Simulation summary

polar Pca2_1 Hf₀.₅Zr₀.₅O₂(001) slab between the N faces of two TiN(111) electrodes shorted together, d = 8 cation planes, ordered cation sublattice, B1-phase TiN strained to be commensurate with the film, one domain, abrupt junctions, P referred to the cubic fluorite parent phase; RPBE on r2SCAN+rVV10 geometries (remark: the same calculation in r2SCAN+rVV10 missed its lab check; an electrode reconstructed; includes any change in the interface's bonding); n-type SBH difference between polarization states (away from minus toward the electrode) -1.46 eV
ferroelectric o-phase (Pca21) Hf₀.₅Zr₀.₅O₂ (111) layer between two grounded Ru (0001) contacts, 6 cation planes thick, ordered alloy, hcp Ru strained to fit the film, abrupt single-domain model, polarization counted from cubic fluorite, with Ta in place of the metal of the electrode's first plane at its top interface, at the bottom electrode; LDA on r2SCAN+rVV10 geometries (remark: the same calculation in r2SCAN+rVV10 missed its lab check; an electrode reconstructed; includes any change in the interface's bonding); n-type SBH difference between polarization states (away from minus toward the electrode) -0.25 eV
a shorted capacitor of polar (Pca21) Hf0.5Zr0.5O2 (001) between Ta-ended TaN(111) electrodes, 8 cation planes thick, ordered alloy, rock-salt TaN strained to fit the film, abrupt single-domain model, polarization counted from cubic fluorite, with 1/2 H added for each outermost cation at its top interface, at the top electrode; spin-polarized r2SCAN+rVV10 on geometries relaxed without spin (remark: the same calculation in r2SCAN+rVV10 missed its lab check; an electrode reconstructed; includes any change in the interface's bonding); n-type SBH difference between polarization states (away from minus toward the electrode) -0.06 eV
polar Pca2_1 Hf₀.₅Zr₀.₅O₂(001) slab between two RuAl(110) electrodes held at the same potential, 8 cation planes thick, ordered alloy, CsCl-type RuAl strained to fit the film, abrupt single-domain model, polarization counted from cubic fluorite, with 1/2 O removed and 1/2 N added for each outermost cation at its top interface, at the bottom electrode; RPBE on r2SCAN+rVV10 geometries (remark: the same calculation in r2SCAN+rVV10 missed its lab check; includes any change in the interface's bonding); n-type SBH difference between polarization states (away from minus toward the electrode) -0.04 eV
ferroelectric o-phase (Pca21) Hf₀.₅Zr₀.₅O₂ (001) layer between two grounded W (110) contacts, 8 cation planes thick, ordered alloy, bcc W strained to fit the film, abrupt single-domain model, polarization counted from cubic fluorite, with Sc in place of all the outermost cations and 1/2 O removed for each outermost cation at its top interface, at the bottom electrode; PBEsol with a finer k-mesh on r2SCAN+rVV10 geometries (remark: the same calculation in r2SCAN+rVV10 missed its lab check; includes any change in the interface's bonding); n-type SBH difference between polarization states (away from minus toward the electrode) -0.58 eV
ferroelectric o-phase (Pca21) HfO₂ (001) layer between two grounded Re (0001) contacts, hcp rhenium constrained to the film's in-plane cell, film 8 cationic layers thick, one domain, sharp interfaces, polarization defined against the cubic fluorite parent; LDA on r2SCAN+rVV10 geometries (remark: the same calculation in r2SCAN+rVV10 missed its lab check; the electrode is strained by up to 5.3%; includes any change in the interface's bonding); n-type SBH difference between polarization states (away from minus toward the electrode) -1.23 eV
shorted MIM capacitor with a wurtzite Al₀.₆₇Sc₀.₃₃N(0001) dielectric and Pt(111) electrodes, 8 cation planes thick, ordered alloy with zigzag chains of the rarer cation, fcc Pt strained to fit the film, abrupt single-domain model, with Nb in place of the metal of the electrode's first plane at its top interface, at the bottom electrode; r2SCAN+rVV10 (remark: this method missed its lab check; an electrode reconstructed; includes any change in the interface's bonding); n-type SBH difference between polarization states (away from minus toward the electrode) -0.44 eV; effective screening length λ_eff -0.017 Å
shorted MIM capacitor with a wurtzite AlN(0001) dielectric and Pt(111) electrodes, 8 cation planes thick, fcc Pt strained to fit the film, abrupt single-domain model, with 1/3 N removed and 1/3 O added for each outermost cation at its top interface, at the bottom electrode; RPBE on r2SCAN+rVV10 geometries (remark: the same calculation in r2SCAN+rVV10 missed its lab check; an electrode reconstructed; includes any change in the interface's bonding); n-type SBH difference between polarization states (away from minus toward the electrode) -0.02 eV